Formula	System	Functional	Remark	Result
amorphous Ga-Zn oxide (Ga:Zn = 5:1)	random O atom, defect-free	r²SCAN with half a core hole	such values missed their lab check; a learned potential made the glass	mean O K-edge centroid energy for O bonded to 3 Ga (26 sites, 528–548 eV window, 1 eV broadening, calibrated against the experimental ZnO peak) 539.39 eV; O K-edge XAS centroid (528–548 eV, 1 eV broadening, calibrated to the measured ZnO peak), averaged over the 6 sites bonded to 3 Ga and 1 Zn 539.43 eV
amorphous SiO2 with surface densities of 2.1 OSi(CH3)3 and 2.1 OH per nm²	surface Si atom (bonded to O and 2 C, and to O of the adsorbate; 1.8 Å below the adsorbate-free surface's top heavy atom) beside reacted O3 (turned into CH3O3 (with CH3 from the slab, on Si)), coverage 0.69 per nm²	r²SCAN on r²SCAN+rVV10 geometries	one small patch, and a learned potential made the glass; the surface is metastable, as it has a lower form; other products may be lower	ground-state q_Bader(Si) 2.98 e; final-state partial charge on Si from Bader analysis, including the charge of the core hole 2.54 e
amorphous oxide of In and Ga in the atomic ratio 2:1	Ga atom (bonded to 5 O at 1.85 to 2.12 Å), defect-free, quenched sample 8	HSE06 on r²SCAN geometries	such values missed their lab check; a learned potential made the glass	quadrupole interaction constant C_Q of the ⁷¹Ga nucleus -6.9 MHz
loss of H⁺ from [AsO2(H3SiO4)(OH)]⁻ to give [AsO3(H3SiO4)]²⁻ in aqueous solution	ligand, in any protonation state: silicate	DLPNO-CCSD(T)/CBS//B3LYP-D4 plus ωB97M-V/SMD solvation with no outer waters and a literature proton hydration energy	the same calculation in ωB97M-V/SMD missed its lab check; the method's mean absolute error on like measurements is 4.4 log units	acidity constant pK_a at 25 °C 13.0